Calculated properties

Compound	Symmetry	Functional	Remark	Electronic DOS in a window of about ±0.2 eV centered on the Fermi energy [states/eV per atom]
CoPS₃	C2/m	rev-vdW-DF2	doubtful: two programs disagree under rev-vdW-DF2	0.430